Calculated properties

Q: What does ωB97X-D3(BJ) give for gaseous Ti(SH)⁺ (triplet, cation of: (sulfanyl)titanium)?
A: The Hirshfeld charge of the titanium atom is 1.03 e, the sum of Hirshfeld atomic charges over the SH fragment is -0.03 e, the Hirshfeld spin population on the Ti atom is 1.99 and the Hirshfeld spin population on the sulfanyl ligand is 0.01.

Task: estimate the ωB97X-D3(BJ) result for gaseous Ti(NMe2)3⁻ (triplet, anion of: tris(dimethylamido)titanium) (remark: a ground state's spin is unsure).
Answer: Hirshfeld charge of the titanium atom 0.18 e, lowest Hirshfeld group charge among the N(CH3)2 ligands -0.42 e, most positive Hirshfeld fragment charge of a dimethylamido (NMe2) ligand -0.38 e, Hirshfeld spin population on the Ti atom 1.78, minimum Hirshfeld-partitioned net spin population of an N(CH₃)₂ ligand 0.06 and maximum spin population on an individual dimethylamide ligand from Hirshfeld analysis 0.11